Computed values

1. amorphous InGaZnO4 of low density (4.75 g/cm³), O atom (bonded to 1 In, 1 Ga and 1 Zn at 1.86 to 2.20 Å), defect-free, quenched sample 8: LAK on r2SCAN geometries (remark: such values missed their lab check; a learned potential made the glass) quadrupole coupling C_Q of ¹⁷O 4.13 MHz